Computed values

r2SCAN+rVV10 predicts that melt-quenched amorphous Nb2O5–La2O3–HfO2 (29.1 mol% Nb2O5, 28.3 mol% La2O3, 42.5 mol% HfO2) (remark: a learned potential made the glass; this method failed its lab check; its conductivities tend to be low) has a κ_AF(600 K) of 0.868 W/m-K.
r2SCAN+rVV10 gives melt-quenched amorphous ZrO2–TiO2 (65 mol% ZrO2, 35 mol% TiO2) (remark: a learned potential made the glass; this method failed its lab check; its conductivities tend to be low) a κ_AF at 300 K of 1.07 W/m-K and a thermal diffusivity (300 K) of 0.417 mm²/s.
r2SCAN+rVV10 predicts that amorphous Pb19Al15La15Te51 oxide (remark: a learned potential made the glass; this method failed its lab check; its conductivities tend to be low) has a κ_AF(100 K) of 0.272 W/m-K, a κ_AF(150 K) of 0.342 W/m-K, a κ_AF(200 K) of 0.391 W/m-K, a κ_AF(250 K) of 0.425 W/m-K, a κ_AF(400 K) of 0.479 W/m-K and a κ_AF(500 K) of 0.497 W/m-K.
r2SCAN+rVV10 predicts that melt-quenched amorphous Si0.53Mg0.47O0.75N0.52 (remark: a learned potential made the glass) has a harmonic heat capacity at 100 K of 0.243 J/(g K), a harmonic heat capacity at 150 K of 0.419 J/(g K), a harmonic heat capacity at 200 K of 0.568 J/(g K), a harmonic heat capacity at 250 K of 0.690 J/(g K), a harmonic heat capacity at 300 K of 0.788 J/(g K) and a harmonic heat capacity at 400 K of 0.927 J/(g K).